fluorite-type SnO2 (Fm-3m) | PBE+rVV10L | D(E) averaged from about 0.2 eV below to about 0.2 eV above EF: 0.013 states/eV per atom
AgCu2Sn (F-43m) | revPBE | D(E) averaged from about 0.2 eV below to about 0.2 eV above EF: 0.232 states/eV per atom | mean Fermi speed: 11.40 10⁵ m/s
Ba₂AsTaO₆ (P4/mmm, No. 123) | MS2 | D(E) averaged from about 0.2 eV below to about 0.2 eV above EF: 0.051 states/eV per atom
CSi₃ (R3m, No. 160), +2.4% isotropic strain within the (0001) plane | PBEsol | D(E) averaged from about 0.2 eV below to about 0.2 eV above EF: 0.196 states/eV per atom | mean Fermi speed: 6.700 10⁵ m/s | average in-plane normal stress (+ tensile, − compressive): 1.980 GPa
rock-salt MnO (Fm3̄m, No. 225) | PBE (remark: not the ground state) | D(E) averaged from about 0.2 eV below to about 0.2 eV above EF: 0.461 states/eV per atom | mean Fermi speed: 3.573 10⁵ m/s | spin polarisation near the Fermi level: 42.24 % | max. atomic spin moment ms: 4.212 μ_B; vs observed: ordered moment = 4.58 μB (for Mn)
PdSn₄ (Ccce, No. 68) | PBE | D(E) averaged from about 0.2 eV below to about 0.2 eV above EF: 0.336 states/eV per atom
RuCu₃ (P6̄m2, No. 187) | optB88-vdW | D(E) averaged from about 0.2 eV below to about 0.2 eV above EF: 0.750 states/eV per atom | mean Fermi speed: 4.602 10⁵ m/s
Ti4Co5Pt (P4/mmm), +2% biaxial strain in the (001) plane | PBEsol | D(E) averaged from about 0.2 eV below to about 0.2 eV above EF: 1.011 states/eV per atom
SrTaP₂Br (Ima2, No. 46) | LAK | D(E) averaged from about 0.2 eV below to about 0.2 eV above EF: 0.208 states/eV per atom
MoReSe₄ (P6̄m2, No. 187) | r2SCAN | D(E) averaged from about 0.2 eV below to about 0.2 eV above EF: 0.645 states/eV per atom
TiBiFe₂O₆ (R3, No. 146), +4.5% biaxial strain in (0001), no Poisson relaxation | PBEsol | D(E) averaged from about 0.2 eV below to about 0.2 eV above EF: 0.791 states/eV per atom | max. atomic spin moment ms: 3.624 μ_B | average in-plane normal stress (+ tensile, − compressive): 14.51 GPa
Hf5CN4 (R-3m) | PBE | D(E) averaged from about 0.2 eV below to about 0.2 eV above EF: 0.291 states/eV per atom